1.6 O per nm² adsorbed on Ge(100)-(2×1) with both atoms of every dimer singly capped by H, removal of one surface atom as GeH(g), in-plane supercell area: 1.28 nm2 | HSE06//r2SCAN+rVV10 (remark: not checked against measurements; a rebuilt layer, which a real surface needn't reach; an upper bound) | removal energy of the most easily removed site found, with surface species providing any ligands: 4.97 eV
GaN(0001) after 3.8 HF per nm² adsorb on a surface having three Ga–NH$_2$ and one Ga–NH$_3$ per four top-layer Ga atoms, removal of one surface atom as NH3(g), in-plane supercell area: 1.05 nm2 | rev-vdW-DF2//r2SCAN+rVV10 (remark: not checked against measurements; an upper bound; the polar slab has an unscreened field) | removal energy of the most easily removed site found, with surface species providing any ligands: 0.26 eV